r²SCAN shifted to the HSE06 gap predicts that SrCu$_{3}$Zr$_{4}$O$_{12}$ [Im$\bar{3}$] has a threshold energy for direct absorption of 10 per micrometer of 3.98 eV, an α$_{dir}$(589 nm) of 0.00 per μm and a theoretical maximum power conversion efficiency of a 0.5 μm thick solar cell from direct absorption of 0.1 %.